crystal; symmetry; case; functional; remark; result
clean monoclinic HfO2(-111) surface; -; "band of the skeletal bend at N bonded to two C and two Hf (mixed with the antisymmetric Hf-N stretch of N bonded to two C and two Hf; skeletal bend at Hf bonded to N and six O; the lower in wavenumber of 2 such; one mode per cell) at the reacting site after the step SiMe3(NMe2) → SiMe3* + NMe2*, simulation cell of 1.3 nm²"; PBEsol; "not checked against measurements; the product may have lower forms; less sure, as it couples to atoms that were held; rough, from few k-points"; in-plane IR intensity per cell (x + y) 110 km/mol
reaction Al(N(CH3)2)(iPr-amd)* → Al(iPr-amd)* + N(CH3)2* on Al/Ni-terminated NiAl(110); -; iPr-amd: N,N'-diisopropylacetamidinate; optB88-vdW//rev-vdW-DF2; this method puts whole depositions too far uphill; reaction energy at infinite separation of the adsorbed species 0.75 eV
gas-phase oxidative addition Rh(acac) + N2H4 → Rh(acac)(NH2)2; -; acac: acetylacetonate; transition-state theory with Eckart tunneling on PW6B95-D3(BJ)//ωB97X-D3(BJ); "the same calculation in ωB97M-V missed its lab check on rates; a ground state's spin is unsure; may be far slower at low pressure"; "decadic logarithm of the reaction rate constant in cm³ per molecule per second at 100 °C in the high-pressure limit -15.5; decadic logarithm of the reaction rate constant in cm³ per molecule per second at 200 °C in the high-pressure limit -15.2; decadic logarithm of the reaction rate constant in cm³ per molecule per second at 300 °C in the high-pressure limit -15.0; decadic logarithm of the reaction rate constant in cm³ per molecule per second at 400 °C in the high-pressure limit -14.8"
the reaction Cu(acac)* + H* → Cu* + Hacac* on Al-terminated θ-CuAl2(001); -; Hacac: acetylacetone (enol), acac: acetylacetonate; harmonic transition-state theory on rev-vdW-DF2; "this method missed its lab check on barriers; the surface itself rearranges"; "log10 of the forward reaction rate per site in s⁻¹ at unit coverages and 200 °C -0.1; log10 of the forward reaction rate per site in s⁻¹ at unit coverages and 300 °C 2.3; log10 of the forward reaction rate per site in s⁻¹ at unit coverages and 400 °C 3.9; log10 kb (s⁻¹ per site, unit coverages) at 300 °C 8.7"
zinc-blende GaP; F-43m; vacancy of Ga, charge 0, spin 3/2, about Td symmetry, nucleus: Ga with 4 P at 2.36 to 2.37 Å, 5.98 Å from the atom with the most spin, mean of 12 alike; HSE06; the isotropic part lacks core polarization; "⁶⁹Ga principal hyperfine coupling constant (smallest in magnitude) 1.18 MHz; ⁶⁹Ga principal hyperfine coupling constant (second largest in magnitude) 1.23 MHz; ⁶⁹Ga A-tensor eigenvalue of largest magnitude 3.27 MHz"
diamond cubic Si; #227; tin-nitrogen pair (Sn_Si–N_Si), trigonal C_3v center, charge q = 0; RPBE at r²SCAN's lattice; -; mean bond length d_N–Si from the defect N to its 3 nearest Si atoms (64-atom host supercell, 1×1×1 k-mesh) 1.945 Å
amorphous SiO2 bearing 4.1 OH groups per square nanometer; -; "Al atom (in C4H10AlO; bonded to O and C, and to O of the surface) of reacted AlMe2(OiPr) (split into C4H10AlO (on O) and CH3 (on Si)), surface coverage 0.69 nm⁻²"; PBEsol ΔSCF on r²SCAN+rVV10 geometries; "its lab check passed, but had no case like this; one small patch, and a learned potential made the glass; the surface is metastable, as it has a lower form; its calibration, in a metal, may not carry over; other products may be lower"; Al 2p3/2 XPS binding energy referred to the vacuum level of the surface before adsorption and calibrated to a single measured peak 80.12 eV
*Rh(CH2CHCHCH2) → *Rh + *CH2CHCHCH2 on Rh(211); -; -; harmonic transition-state theory on r²SCAN+rVV10//rev-vdW-DF2; "the same calculation in rev-vdW-DF2 missed its lab check on barriers; the saddle is mainly another motion than the bond's breaking; the slab's lower magnetic state isn't used"; "log10 k_fwd (s⁻¹) at 200 °C 9.5; log10 k_fwd (s⁻¹) at 300 °C 10.0; log10 k_fwd (s⁻¹) at 400 °C 10.4; log10 kb (s⁻¹ per site, unit coverages) at 300 °C 8.6"
adlayer of tmeda on Co/Si-terminated CoSi(100); -; 1.56 nm² cell, tmeda: tetramethylethylenediamine; RPBE//rev-vdW-DF2; "not checked against measurements; lies above a mixture of thinner and denser layers in rev-vdW-DF2"; integral adsorption energy per adsorbate at 1.9 nm⁻² (negative if bound) 0.19 eV
the aqueous cleavage of the B-O bond of B(OH)F-OSi(OH)3 (a cluster model of borosilicate glass) by HF with H3O⁺; -; 3 further explicit waters, etchant at 1 mol/L, its parts already together, an alternative to the lowest path found, associative path; r²SCAN-D4/SMD//B3LYP-D4; "this method missed its lab check; rough, as a constrained structure stands in for a saddle"; Gibbs free energy barrier at 25 °C (largest rise from the reactants or any preceding minimum) 49.2 kJ/mol
gas-phase reaction AlH2(OEt) → AlH2 + OEt; -; -; r²SCAN-D4//PBE0-D3(BJ); not checked against measurements; enthalpy of bond dissociation at 298 K 452.8 kJ/mol
N_Se in free-standing puckered monolayer SnSe; -; -; r²SCAN+rVV10 + spin-orbit coupling; such values missed their lab check; "E(+/-) - E_VBM 0.17 eV; E_CBM - E(+/-) 1.13 eV; vacuum-referenced (+1/-1) charge transition level -4.47 eV"
cubic In2O3 (Ia-3) doped with 1.9×10²¹ cm⁻³ Al (6.25% of the In sites); -; neutral dopants periodically arranged on sites of symmetry -3 with 6-fold oxygen coordination, undoped lattice constants from r2SCAN, SOC omitted; HSE06 on r²SCAN geometries; not checked against measurements; theoretical energy gap of the pure host crystal 2.587 eV
amorphous InGaZnO4 quenched at 270 K/ps; -; O atom (bonded to 3 Ga at 1.84 to 1.96 Å), quenched sample no. 3, free of defects; LAK on r²SCAN geometries; "such values missed their lab check; a learned potential made the glass"; C_Q (e²qQ/h) of ¹⁷O 6.20 MHz
bare Mo(110); -; full inhibitor layer of (diethylamino)trimethylsilane (bound by SiMe3(NEt2) → C4H10N* + SiC3H9*), 1.54 nm² cell, 1.3 molecules per nm²; rev-vdW-DF2//r²SCAN+rVV10; r2SCAN+rVV10 missed its lab check on layers' densities and losses; "mean reaction energy per molecule -2.40 eV; reaction energy of putting back the most weakly held molecule -2.33 eV"
β-Ga2O3; -; carbon-carbon pair (C_O–C_O), charge -2, on the O site with 3 Ga at 1.84 to 1.94 Å, atom: C with 1 C at 1.58 Å and 3 Ga at 1.91 to 1.96 Å, part of the defect; r²SCAN; -; ground-state partial charge on carbon from Bader analysis -1.08 e
amorphous Al2O3 surface bearing 7.2 OH groups per nm²; -; "MoCl5 adsorbed on a full inhibitor layer of acetic acid (bound by AcOH + OH* → C2H3O2* + H2O; 5.4 per nm²), supercell area 1.11 nm², p_gas = 10 Pa"; transition-state theory on HSE06-D3(BJ)//r²SCAN+rVV10; "not checked against measurements; one patch of a glass that a learned potential made; the reference layer relaxed to a lower form; the slab has a lower form; with estimated vibrations"; log₁₀ of the equilibrium fractional surface coverage of the undissociated molecule at 400 °C, reactions excluded -6.9
the reaction Si(CH3)2* → SiCH3* + CH3* on Cu(111); -; -; r²SCAN+rVV10//rev-vdW-DF2; the same calculation in rev-vdW-DF2 missed its lab check; transition-state energy relative to the adsorbed reactant 0.99 eV
gaseous CClI⁻; -; doublet, anion of: chloroiodomethylene; ωB97X-D3(BJ); -; "harmonic vibrational frequency of mode 1 of 3 (ascending order) 170 cm-1; harmonic vibrational frequency of mode 2 of 3 (ascending order) 410 cm-1; harmonic vibrational frequency of mode 3 of 3 (ascending order) 574 cm-1"
amorphous multicomponent oxide with In, Ga and Zn cations in a mole ratio of 5:1:3; -; "O atom (bonded to 3 In; 2.93 Å from the defect) at interstitial H (charge -1; as a hydroxyl; nearest metals Zn at 2.6 Å, In at 2.6 Å, Zn at 3.0 Å, In at 3.0 Å and In at 3.2 Å)"; HSE06 on r²SCAN geometries; "such values missed their lab check; a learned potential made the glass; it may ionize in a larger cell; metals trap two of the electrons, and in HSE06 such forms are almost never as stable as charge +1; includes a lasting rearrangement of the glass"; C_Q (e²qQ/h) of ¹⁷O 4.28 MHz
reaction Ru(C2H5)Cp(CO)* → Ru(C2H5)(Cp)* + CO* on Ru(10-15); -; -; rev-vdW-DF2; the barrier may be far too high, as the path may not begin at the reactant's lowest pose; "Ru-C bond length in the transition state (breaking bond) 2.45 Å; magnitude of the imaginary vibrational wavenumber at the saddle point, slab kept rigid 177 cm-1; net atomic Bader charges summed over the adsorbate in the transition state -0.72 e; ΔE_ZPE‡ for the forward reaction -0.03 eV"
tetragonal Au2 Sn2 Sr1; #129; r2SCAN-optimized geometry; r²SCAN; -; vF (Fermi-surface average) 8.79 ×10⁵ m/s
the gas-phase ion-pair formation e⁻ + BMe(NEtMe) → BMe⁺ + NEtMe⁻ + e⁻; -; -; ωB97M-V//ωB97X-D3(BJ); not checked against measurements; thermochemical onset at 0 K 12.21 eV
the aqueous reaction CH3C(O)OOH + Si(SiH3)3(OSiH3) → CH3COOH + Si(SiH3)2(OSiH3)2; -; undissociated molecules at 1 mol/L in pure water, no explicit solvent; r²SCAN-D4/SMD//B3LYP-D4; checked against only a few measurements; Gibbs free energy change for the reaction at 25 °C -497.4 kJ/mol